Calculated properties

sphalerite-type Zn0.67Mg0.33O with Zr occupying 2.08% of the cation sublattice and compensating vacancies occupying 2.08% of it, σ = 0, single SQS configuration, Zn30Mg16ZrO48 / r2SCAN+rVV10 (remark: not checked against measurements) / energy relative to the wurtzite phase 43.2 meV per formula unit
Al-doped rocksalt ZnO with Al on 8.33% of cation sites and charge-compensating cation vacancies on 4.17%, σ = 0, single SQS configuration, Zn42Al4O48 / r2SCAN+rVV10 (remark: this method missed its lab check) / energy relative to the wurtzite phase 99.8 meV per formula unit
planar-constrained hexagonal h-GaN with 8.33% of the cations replaced by Mg and 8.33% by Sn, σ = 0, single SQS configuration, Ga40Mg4Sn4N48 / HSE06 on r2SCAN+rVV10 geometries (remark: not checked against measurements) / energy relative to the wurtzite phase 404.5 meV per formula unit
sphalerite-structure Al0.67Sc0.33N:(Zn,Si) with 2.08 at.% Zn and 2.08 at.% Si relative to all cations, σ = 0, single SQS configuration, Al30Sc16SiZnN48 / DFT-LDA (remark: not checked against measurements) / energy relative to the wurtzite phase 99.9 meV per formula unit
ZnO with 8.33% cation-site La doping compensated by 4.17% cation-site vacancies in the layered-hexagonal (h-BN-type) phase, layers held planar, σ = 0, single SQS configuration, Zn42La4O48 / HSE06 on r2SCAN+rVV10 geometries (remark: not checked against measurements) / energy relative to the wurtzite phase 129.5 meV per formula unit
zb-Zn0.67Mg0.33O with 2.08% Se on the anion sublattice, σ = 0, single SQS configuration, Zn32Mg16O47Se / DFT-LDA (remark: not checked against measurements) / energy relative to the wurtzite phase 21.9 meV per formula unit
rock salt Al0.67Sc0.33N with P on 2.08% of the anion sites, σ = 0, single SQS configuration, Al32Sc16PN47 / DFT (PBEsol) (remark: the same calculation in r2SCAN+rVV10 missed its lab check) / energy relative to the wurtzite phase 71.6 meV per formula unit
Zn-doped zinc-blende BeO (8.33% of cations replaced), σ = 0, single SQS configuration, Be44Zn4O48 / HSE06 on r2SCAN+rVV10 geometries (remark: not checked against measurements) / energy relative to the wurtzite phase 12.6 meV per formula unit
layered hexagonal (held flat) AlN with Zn on 12.5% of the cation sites and Sn on 12.5% of the cation sites, stress-free, one quasi-random Al36Zn6Sn6N48 cell / DFT (PBEsol) (remark: not checked against measurements) / energy relative to the wurtzite phase 244.2 meV per formula unit
layered hexagonal Al0.67Sc0.33N (layers constrained to be planar) co-doped with 8.33% Si on the cation sublattice and 8.33% C on the anion sublattice, σ = 0, single SQS configuration, Al28Sc16Si4C4N44 / DFT-LDA (remark: not checked against measurements) / energy relative to the wurtzite phase 93.2 meV per formula unit
B1-phase GaN with Mg occupying 6.25% and Mo occupying 2.08% of cation sites, σ = 0, single SQS configuration, Ga44Mg3MoN48 / HSE06 on r2SCAN+rVV10 geometries (remark: the same calculation in r2SCAN+rVV10 missed its lab check) / energy relative to the wurtzite phase 824.7 meV per formula unit
B1-phase Al0.67Sc0.33N with Ca occupying 8.33% and Hf occupying 8.33% of cation sites, σ = 0, single SQS configuration, Al24Sc16Hf4Ca4N48 / DFT (PBEsol) (remark: the same calculation in r2SCAN+rVV10 missed its lab check) / energy relative to the wurtzite phase -13.5 meV per formula unit
ZnO with 4.17% cation-site Ti doping compensated by 4.17% cation-site vacancies in the layered-hexagonal (h-BN-type) phase, layers held planar, σ = 0, single SQS configuration, Zn44Ti2O48 / HSE06 on r2SCAN+rVV10 geometries (remark: not checked against measurements) / energy relative to the wurtzite phase 91.3 meV per formula unit
sphalerite-type Zn0.67Mg0.33O with Ga occupying 8.33% of the cation sublattice and compensating vacancies occupying 4.17% of it, σ = 0, single SQS configuration, Zn26Mg16Ga4O48 / r2SCAN meta-GGA (remark: not checked against measurements) / energy relative to the wurtzite phase 34.9 meV per formula unit
sphalerite-type Zn0.67Mg0.33O with Sc occupying 8.33% of the cation sublattice and compensating vacancies occupying 4.17% of it, σ = 0, single SQS configuration, Zn26Mg16Sc4O48 / DFT (PBEsol) (remark: not checked against measurements) / energy relative to the wurtzite phase 50.9 meV per formula unit
rock salt GaN with Be on 12.5% of the cation sites and Ti on 12.5% of the cation sites, stress-free, one quasi-random Ga36Be6Ti6N48 cell / r2SCAN+rVV10 (remark: this method missed its lab check) / energy relative to the wurtzite phase 672.6 meV per formula unit